Computed values

compound & case & theory & remark & minimum bond length from adsorbed-species silicon to surface molybdenum [Å] & shortest bond between an Si atom of the adsorbate and an Si atom of the surface [Å] & minimum bond length from adsorbed-species hydrogen to surface molybdenum [Å] & maximum I–Si bond distance in the adsorbate [Å] & maximum Si–H bond distance in the adsorbate [Å] \\
\hline
SiH$_2$I$_2$ on Si-terminated Mo$_3$Si(110) with a preadsorbed N(CH$_3$)$_2$ density of 3.7 × 10¹⁴ cm⁻² & surface cell area 1.35 nm² & rev-vdW-DF2 & the layer rearranges into a higher form than its reference, and a lower one may exist; the search may have missed a lower arrangement of the layer & 2.53 & 2.63 & 1.82 & 2.62 & 1.72 \\